Calculated properties

## PtCuGa (C2/m)
DFT (r2SCAN) results
unscreened Drude plasma frequency ħω_p: 6.36 eV
lowest principal unscreened plasma frequency: 5.76 eV
energy of the lowest-lying plasmon: 16.62 eV
plasmonic FOM (−Re ε/Im ε) at 633 nm: 0.80
solar absorptance α_s (opaque): 33 %
VLT (10 nm film): 35 %

## CaRu₂PN (Cmcm)
DFT (r2SCAN) results
unscreened Drude plasma frequency ħω_p: 3.91 eV
lowest principal unscreened plasma frequency: 3.03 eV
energy of the lowest-lying plasmon: 19.38 eV
solar absorptance α_s (opaque): 44 %
VLT (10 nm film): 21 %
hyperbolic bandwidth: 0.00 eV